Calculated properties

Compound	Symmetry	Theory	Remark	Result
Ti3O5F	P-1	r2SCAN+U	-	magnetisation μ0M 0.12 T
Cs2KCmF6	P-1	r2SCAN	-	energy separation between the spin-up and spin-down valence band maxima 2.72 eV; width of the fully spin-polarized energy window above the CBM 0.07 eV
SrY(BO3)2	C2/c	r2SCAN	-	magnetization M 0.10 μB per atom
Na3Ca2TeO6	C2/m	r2SCAN	-	on-site magnetic moment m_Te 0.12 μ_B
HfNi6Al6	Immm	r2SCAN	-	enthalpy of formation -0.59 eV atom⁻¹
ZnFeTi(PO4)3	R3c	r2SCAN+U	-	cell volume per atom 12.0 Å^3/atom
Rb4AgAuSb2	C2/m	r2SCAN+rVV10	-	hole effective mass mh* at 13° from the (100) normal 1.9 m₀; hole effective mass at 13 degrees from the crystallographic c direction 3.1 m₀; mh* (∥ b) 6.1 m₀
Sc7Au2Te2	Imm2	r2SCAN	-	unscreened intraband plasma energy 2.32 eV; smallest principal value of unscreened ħω_p 0.64 eV; lowest volume plasmon energy Ep 14.19 eV; plasmonic figure of merit −ε′/ε″ at 633 nm 0.00; solar-weighted absorptance of an optically thick sample 51 %; visible light transmittance of a 10 nm film 39 %
KCaFeBr5	C2/c	r2SCAN+U+rVV10	-	avg. Bader charge (K) 0.87 e; avg. Bader charge (Ca) 1.57 e; avg. Bader charge (Fe) 1.22 e; avg. Bader charge (Br) -0.73 e
NiIr3Ga4	I4/mmm	r2SCAN	-	volume-specific absorption cross-section σ_abs/V of a small sphere in H₂O (400–700 nm) 17 μm²/μm³; volume-specific absorption cross-section σ_abs/V of a small sphere in H₂O (700–1350 nm) 5.3 μm²/μm³
RbLi2SeCl	I4mm	r2SCAN+rVV10	-	mn* parallel to the (001) plane 0.42 m₀; electron m* (∥ c) 0.43 m₀
orthorhombic RbClO4	-	r2SCAN + spin-orbit coupling	-	energy separation of the spin-split valence bands 0.00 meV; linear-in-k valence-band spin-splitting parameter 0.00 eV Å; conduction band spin-splitting energy 0.00 meV; conduction band spin splitting parameter αc 0.00 eV Å
ordered Mg0.5Hg0.5Se	Pna2_1	r2SCAN+rVV10	-	avg. Bader charge (Mg) 1.65 e; avg. Bader charge (Hg) 0.45 e; avg. Bader charge (Se) -1.05 e
ordered RhSn0.5Si0.5	Pmmn	r2SCAN	-	reflectance at 450 nm 45 %; reflectance at 550 nm 51 %; reflectance at 633 nm 50 %; reflectance at 650 nm 51 %
Ba3Ir3In	Cmcm	r2SCAN	-	CIELAB lightness L* 73; CIE a* 1; CIELAB b* (+ yellow, − blue) 0.00; chroma (C*ab) 1
Mg6IrIn2	Immm	r2SCAN	-	spectral width of the indefinite-permittivity range 0.00 eV; average interband ε₂ between 800 and 2500 nm 34
TlErGeBr6	P312	r2SCAN+rVV10 shifted to the HSE06 gap	4f levels left out	photon energy at which the direct absorption coefficient reaches 1 μm⁻¹ 4.19 eV; theoretical onset energy in excess of the band gap Eg 0.23 eV; photon energy at which the direct absorption coefficient reaches 10 μm⁻¹ 4.21 eV; absorption coefficient at 589 nm from direct transitions 0.00 per μm; maximum theoretical PV efficiency for a 0.5-micrometer-thick absorber (direct absorption only) 0.0 %
Ba8Bi5Se	I-4	r2SCAN+rVV10	-	shear modulus 15.1 GPa; Young modulus 38.4 GPa; Poisson's ratio σ 0.27; theoretical density 6.40 g/cm3; K 28.2 GPa; elastic anisotropy index Aᵁ 0.60
LaCu2Al4Si	P4/nmm	r2SCAN	-	CIELAB lightness L* 77; CIE a* -1; CIELAB b* (+ yellow, − blue) -1; chroma (C*ab) 2
VZnSn4	P4/mcc	r2SCAN	-	V-3d N(EF) per eV per V atom 0.92; Zn-3d N(EF) per eV per Zn atom 0.013; Sn-5s N(EF) per eV per Sn atom 0.079; Sn-5p N(EF) per eV per Sn atom 0.32
V5Mo4Pd	P4/mmm	r2SCAN	-	compression modulus 220 GPa
La2PdPt3Si4	P-4m2	r2SCAN	-	interband ε2 at 0.5 eV 56; interband ε2 at 0.75 eV 43; interband ε2 at 1 eV 34; interband ε2 at 1.25 eV 21; interband ε2 at 1.5 eV 15; interband ε2 at 2 eV 11
Ti2Pt2Cu2ZnAl	P-4m2	r2SCAN	-	wavelength of the reflectance dip 420 nm; reflectance at the dip 38 %
Sc2ZrPdO	P4/mmm	r2SCAN	-	avg. Bader charge (Sc) 1.44 e; avg. Bader charge (Zr) 1.29 e; avg. Bader charge (Pd) -2.59 e; avg. Bader charge (O) -1.59 e